Simulation summary

| formula | space group | system | theory | remark | magnetization M [μB per atom] | observed |
|---|---|---|---|---|---|---|
| Fe3CoPt4 | C2/m, No. 12 | ε_[001] = -0.5%, uniaxial | DFT-PBE | - | 1.55 | - |
| La2FeAlO6 | P4/mmm | at 5 GPa | DFT-PBE | doubtful | 0.23 | - |
| Pt3Fe | Pm-3m | on the lattice of Pt3Sn | PW91 | - | 1.11 | unstrained Pt3Fe (disordered, Fm-3m): saturation moment per atom 1 μB (disordered by plastic deformation, 24.9 at.% Fe) |
| Ti3Mn3InAs | Amm2, No. 38 | - | DFT (r2SCAN) | doubtful | 0.72 | - |
| HfFe2 | Fd-3m, No. 227 | - | revPBE | - | 1.12 | saturation moment per atom 0.973 μB (MgCu2 type) |
| CuAlCr2Se6 | R3, No. 146 | - | DFT-PBE | - | 0.46 | - |
| MoVSe4 | Pc, No. 7 | lattice fixed to that of ZrVSe4 | DFT (LDA) | - | 0.18 | - |
| VPtTe4 | P2/m, No. 10 | -2% isotropic strain within the (001) plane | PBE+D3(BJ) | - | 0.28 | - |